Calculated properties

compound & space group & system & theory & E_form (mid-gap Fermi level, growth conditions favoring the defect) [eV] \\
\hline
LiNbO3-type MgTiO3 & R3c & fluorine-on-oxygen substitution & the study of a defect (r2SCAN, against HSE06's band edges, with one trapped carrier's self-interaction removed) & -0.91 \\